First-principles data

- ZrW (space group Cmmm), on the lattice of ZrTa: DFT (PBEsol) average nearest-neighbor distance ⟨dNN⟩ 2.902 Å, W-site bond length averaged over the 14 nearest neighbours 3.129 Å
- Co₃InAlO₆ (space group Cm): PBE+U maximum local spin moment 2.670 μB
- ordered Ga₀.₅Al₀.₅N (space group P3m1): PBE0@PBE theoretical minimum vertical band gap 4.556 eV
- AuCl (gold(I) chloride), 2D sheet, on the lattice of AuBr: DFT-LDA theoretical band gap 2.2 eV
- ordered PtS₀.₅Se₁.₅ (space group P1̄): SevenNet-0 (machine-learned potential) (remark: doubtful: it includes the strain energy of another functional's geometry) heat of formation -0.3 eV per atom
- ordered Sc₀.₈Ga₀.₂N (space group R3̄m): SevenNet-l3i5+D3(BJ) (machine-learned potential) G_Hill 112.9 GPa, E_Hill 286.9 GPa, elastic tensor component C11 379.8 GPa, elastic tensor component C12 136.6 GPa, elastic tensor component C13 109.8 GPa, elastic tensor component C33 404.1 GPa
- Ni₇Au (space group Fm3̄m), +4.5% shear strain between [110] and [001]: EAM (force field) strain energy 7.363 meV atom⁻¹, shearing stress (τ) 4.470 GPa
- Ga₂AlN₃ (space group P3m1), +2.4% uniaxial strain along [0001]: DFT (PBEsol) mean strain normal to the load axis -0.379 %